Calculated properties

When C<sub>2</sub>H<sub>6</sub> on Al-terminated ZrAl<sub>3</sub>(110) with the ZrAl₃-type (D0₂₃) structure is calculated with rev-vdW-DF2 (remark: this method missed its lab check), the adsorption energy (negative values indicate binding) is -0.21 eV and the formation energy ΔE<sub>f</sub> with respect to gaseous CH<sub>4</sub> and H<sub>2</sub> is 0.50 eV.
When a shorted capacitor of wurtzite Al0.86Sc0.14N (0001) between WSi2(110) electrodes (8 cation planes thick, ordered alloy with zigzag chains of the rarer cation, tetragonal WSi2 strained to fit the film, abrupt single-domain model) is calculated with r2SCAN+rVV10 (remark: not checked against measurements; the electrode is strained by up to 7.7%; an electrode reconstructed), the normal component of the zero-field polarization for the geometry of the film's central layers, measured from the centrosymmetric layered hexagonal structure is 125.4 μC/cm², the electric displacement field at the center of the film is 126.5 μC/cm² and the out-of-plane strain ε<sub>33</sub> at the film's midplane (reference: bulk at the same in-plane lattice) is 0.2 %.
When an isolated Mn adatom on the bare GaAs(110) surface is calculated with r2SCAN+rVV10 (remark: this method missed its lab check on metal adatoms), the E<sub>ads</sub> (vs. isolated atom, negative = bound) is -2.333 eV.
When the reaction Si-O + HBr → Si-Br + H-O of one molecule with one Si-O bond in amorphous HfSiO<sub>4</sub> network (at one 1.61 Å bond picked for a low transition state, with the attacked Si bonded to 4 O, and the leaving O to 1 Si and 1 Hf at an angle of 109° to the bond) is calculated with transition-state theory on r2SCAN+rVV10 (remark: not checked against measurements; a learned potential made the glass; other bonds change too; the search is unsure in glasses with a metal; the molecule is no longer intact at the start; rough, as the saddle's unstable mode wasn't resolved; the attacked bond doesn't fully break; a higher saddle may lie on the way; no tunnelling or back reaction), the common logarithm of the rate constant in s⁻¹ at T = 400 °C, given a molecule neighboring the bond is 8.6 and the common logarithm of the rate constant in s⁻¹ at T = 900 °C, given a molecule neighboring the bond is 10.5.
When one Zr atom on a free-standing octahedral (1T) ZrS<sub>2</sub> monolayer missing one S atom from the upper face and a nearest S atom from the lower face (at the transition state for passing through) is calculated with r2SCAN+rVV10 (remark: the spin state depends on the k-mesh), the Hirshfeld atomic spin moment, Zr is 0.43 μB and the net spin moment is 0.0 μB.
We ran RPBE//r2SCAN+rVV10 on the reaction Al* + 3 F* + en(g) → AlF3(en)(g) (en = ethylenediamine) at the added Al atom (originally bonded to 5 F) on defective α-AlF<sub>3</sub>(01-12) surface with one AlF<sub>3</sub> added as an ad-unit (1.92 nm² cell) (remark: not checked against measurements) and found that its total reaction energy per atom removed is 0.28 eV.
We ran harmonic transition-state theory on RPBE//rev-vdW-DF2 on Ti(CH<sub>3</sub>)Cl<sub>3</sub>(ads) → Ti(CH<sub>3</sub>)Cl<sub>2</sub>(ads) + Cl(ads) on TiSi<sub>2</sub>(111) (C54 phase, Si termination, Si precoverage 8.8 nm⁻²) (1.36 nm² cell) (remark: may be too fast, as any rise to the separated fragments isn't counted) and found that its log10 of the reactive sticking probability at 300 °C is -12.9.
When S diffusion into the Si-terminated ZrSi<sub>2</sub>(021) surface (axes c < a < b, 1.6 S atoms/nm², from its most stable site on the surface to that up to 2.58 Å deep) is calculated with rev-vdW-DF2 (remark: not checked against measurements), the overall ΔE‡ (no ZPE correction) is 4.72 eV, the ΔZPE‡ is -0.01 eV and the attempt frequency at 300 °C is 3.9e+12 s⁻¹.
We ran r2SCAN on r2SCAN+rVV10 geometries on a surface N atom (bonded to 3 H and Si; donating an H bond to Cl, donating an H bond to N; 0.5 Å below the adsorbate-free surface's top heavy atom) beside intact adsorbed BCl3 on a-Si<sub>2</sub>N<sub>2</sub>O with 1.7 NH<sub>2</sub>/nm², 3.4 OH/nm² and 3.4 NH/nm² (coverage 0.85 per nm²) (remark: one small patch, and a learned potential made the glass; the surface is metastable, as it has a lower form; a bond of the surface opens) and found that its Bader effective charge of nitrogen in the ground state is -1.51 e and its final-state Bader charge of N, including the core-hole charge is -1.45 e.
When TaCl<sub>5</sub> on W(110) with one threefold-hollow O per two surface W atoms in a (2×1) arrangement (coverage 0.88 per nm², intact) is calculated with r2SCAN+rVV10 (remark: not checked against measurements; at best metastable, as a reacted form is lower in r2SCAN+rVV10), the E<sub>ads</sub> (negative for stable adsorption) is -1.74 eV.
When the etch step CH3F(g) → CH3 (on 3 Ni) + F (on 3 Ni) (CH3F breaking its C-F bond) on Ni (111) surface, no adsorbates (0.83 nm² cell) is calculated with r2SCAN+rVV10 (remark: not checked against measurements), the ΔE‡ relative to the adsorbed state is 1.16 eV, the energy of the transition state relative to the isolated reactants is 0.82 eV, the barrier height for the reverse reaction is 2.46 eV and the overall barrier height, max(E<sub>j</sub> − E<sub>i</sub>) for state j after state i is 1.16 eV.
When a Cl atom (bonded to In of the surface; accepting an H bond from O) of reacted HCl (split into Cl (on In) and H (on O)) on hydroxylated bixbyite In2O3(111), with 3.4 bridging OH per nm² (coverage 0.56 per nm²) is calculated with PBEsol ΔSCF on r2SCAN+rVV10 geometries (remark: not checked against measurements; other products may be lower), the ΔBE(Cl 2p3/2) vs. Cl bonded to H in HCl(g) is -4.52 eV.
When V_As with 2 H added near the interface of Al<sub>2</sub>O<sub>3</sub> on As-terminated GaAs(001) (0.7 Å into the GaAs from interface 1, the upper As-terminated (001) face of GaAs against Al2O3) is calculated with HISS (remark: one site in one model; the same calculation in HSE06 missed its lab check), the ε(+1/-1) − E<sub>VBM</sub>, GaAs is 0.63 eV.
When a vacancy–N defect pair (Vac<sub>Ga</sub>–N<sub>P</sub>) in zinc-blende GaP [F-43m] (charge -2, spin 1/2, about C1 symmetry, nucleus: P with 3 Ga at 2.33 to 2.37 Å, 3.44 Å from the atom with the most spin) is calculated with HSE (remark: the isotropic part lacks core polarization), the A<sub>iso</sub>(³¹P) is 451 MHz and the ³¹P anisotropic hyperfine coupling constant b (A∥ = a + 2b) is 89.1 MHz.
We ran HSE06 on r2SCAN geometries on an H atom (neighbours Ga at 1.60 Å (which has 3 O), In at 2.17 Å (4 O); nearest O at 2.74 and 2.76 Å) at an O vacancy holding two H (charge +2; as one H on metal and a hydroxyl; the missing O was bonded to 1 In, 1 Ga and 1 Zn; nearest metals Ga at 1.7 Å, In at 2.3 Å, Zn at 2.4 Å, In at 3.3 Å and Zn at 3.4 Å) in In-Ga-Zn oxide (amorphous, 2:1:2 metal atomic ratio) (remark: such values missed their lab check, which had only other elements; a learned potential made the glass) and found that its quadrupolar coupling C_Q(²H) is 0.076 MHz and its quadrupolar asymmetry is 0.11.
We ran DD-r2SCAN + one-dimensional multiphonon theory with HSE06 coupling on substitutional O (O<sub>C</sub>) in cubic diamond (C) (net spin 1 μB at charge -1 and 0 μB at charge -2) (remark: such values missed their lab check badly, and real capture can be far faster) and found that its σ<sub>n</sub> (direct multiphonon, 300 K, q = -1) is 5.5e-19 cm².